Simulation summary

crystal	symmetry	system	method	remark	highest-frequency Γ mode without LO–TO splitting [cm^-1]
LiAgSi2	P-6m2	-	optPBE-vdW	without LO-TO splitting	645
trigonal MgCdZn4Se6 (magnesium cadmium zinc selenide)	P3m1, No. 156	-	PET-OMAD-S (machine-learned potential)	without LO-TO splitting	318
trigonal CeAg3Bi2 intermetallic	P-3m1, No. 164	-	SevenNet-0 (machine-learned potential)	without LO-TO splitting	94
orthorhombic Ni2AgRu4 intermetallic	Imm2, No. 44	-	PET-OMat-S (machine-learned potential)	without LO-TO splitting	260
C10H4Br4N2	Cc	at 6 GPa	HSE06+D3(BJ)	without LO-TO splitting	3294
delta-Gd6UO12	-	-	MACE-MPA-0 (machine-learned potential)	without LO-TO splitting	661
trigonal Co5Ge (cobalt germanide)	P-3m1, No. 164	-	MACE-MPA-0 (machine-learned potential)	without LO-TO splitting	230
tetragonal Li2MgSnTe4 (lithium magnesium tin telluride)	I-4, No. 82	-	PET-OMat-S (machine-learned potential)	without LO-TO splitting	300
orthorhombic Au2CdGeS4	Pmn21, No. 31	-	PET-MAD-S 1.6 (machine-learned potential)	without LO-TO splitting	377
YCo2Ga2	I4/mmm	-	PET-OMat-S (machine-learned potential)	without LO-TO splitting	287
rhombohedral TlSbF6	R-3, No. 148	-	DFT-PBEsol	without LO-TO splitting	622
trigonal P2Se3	P-3m1, No. 164	-	PBEsol+D3(BJ)	without LO-TO splitting	388
orthorhombic MgZr3O (magnesium zirconium oxide)	Cmcm, No. 63	-	PET-MAD-S 1.6 (machine-learned potential)	without LO-TO splitting	437
trigonal Ga2B2As3Sb	P3m1, No. 156	-	hybrid DFT (HSE06)	without LO-TO splitting	642
Zn5Se4Te	P3m1	-	Stillinger-Weber (force field)	without LO-TO splitting	330
AlB2-type CrB2	P6/mmm, No. 191	+3% biaxial strain parallel to (0001), zero out-of-plane strain	DFT-PBEsol	without LO-TO splitting	832